Simulation summary

Compound, Symmetry, Case, Functional, Remark, Electron affinity [eV], measured
ordered Ge₀.₅Sn₀.₅I₂, -, sheet, rSCAN, -, 3.97, -
orthorhombic ordered Ge₀.₅Si₀.₅O₂, "Pmn2₁, no. 31", "(100) facet, slab thickness = 7.0 Å", DFT-LDA, -, 6.24, -
tetragonal Li₂ClF, "P4/mmm, no. 123", "(110) facet, slab thickness = 9.5 Å", DFT (PBEsol), "doubtful: the cells may differ in a second way, such as a distortion that only some of them made, so their differences needn't come from the stated change", 1.41, -
rhombohedral magnesium silicon nitride, "R3̄m, no. 166", "(112̄0) facet, slab thickness = 8.5 Å", DFT (PBE), -, 2.32, -
3C-silicon carbide, -, "(110) facet, 4.6-Å-thick slab passivated with hydrogen", DFT (PBE), -, 2.55, -
zinc blende indium antimonide, "F4̄3m, no. 216", "(110) facet, slab thickness = 11.7 Å", DFT (PBE), -, 4.02, "electron affinity = 4.59 eV (single crystal, (110) face, photoelectric threshold minus gap)"
monoclinic BaNCSCl, "P2₁/m, no. 11", "(010) facet, slab thickness = 6.9 Å", DFT (PBE), -, 1.62, -
α-cristobalite SiO2, P41212, "(001) surface, 8.9 Å film", DFT (PBEsol), -, 3.75, SiO2 (amorphous): electron affinity = 0.9 eV (298 K)
monoclinic BiSb₃Te₆, "Cm, no. 8", "sheet, 2-layer", PBE+D4, -, 4.20, -
trigonal ordered Sn₀.₂₅Si₀.₂₅Ge₀.₅, "P3m1, no. 156", "(112̄0) facet, 4.1-Å-thick slab passivated with hydrogen", optB88-vdW, -, 2.88, -
gallium oxide, -, "(100) film, with a thickness of about 12 Å", DFT (PBE), -, 4.49, -
trigonal ordered Cd₀.₅Zn₀.₅Te, "P3m1, no. 156", "(112̄0) facet, slab thickness = 6.8 Å", DFT (PBE), -, 3.57, -
Ge, P43212, "(001) surface, 3.6 Å film, hydrogen-capped", DFT (PBE), -, 3.06, -
rhombohedral ordered In₀.₂Ga₀.₄Al₀.₄Sb, "R3m, no. 160", "(112̄0) facet, slab thickness = 8.9 Å", PBE+D4, -, 3.94, -
scheelite lanthanum niobate, -, "(001) facet, slab thickness = 8.8 Å", PBE0@PBE, -, 1.82, -
hexagonal Tl₃Br₂I, "P6̄m2, no. 187", "(112̄0) facet, slab thickness = 9.1 Å", DFT (PBEsol), -, 2.89, -